Computed values

When tetragonal ZrRu2PbO6 (P4/mmm) is calculated with DFT (PBEsol), the formation energy is -1.26 eV per atom.
We ran PBE+U on SrMn4O8 (R-3m) and found that its volume is 14.4 Å³ per atom.
We ran DFT (PBEsol) on a 2D form of ZrSeTe and found that its mean in-plane Young's modulus of the sheet is 48.61 N/m.
We ran DFT (PBE) on cubic SiO2 (Fd-3m) (ε_biax = -2% in the (110) plane) and found that its density is 1.966 g/cm³, its mean distance to the nearest neighbour is 1.602 Å, its shortest distance from Si to its first shell of neighbours is 1.597 Å, its longest distance from Si to its first shell of neighbours is 1.610 Å and its strain normal to the (110) plane is 1.770 %. In the lab, unstrained SiO2 (β-cristobalite, Fd-3m) shows a density of 2.2 g/cm³.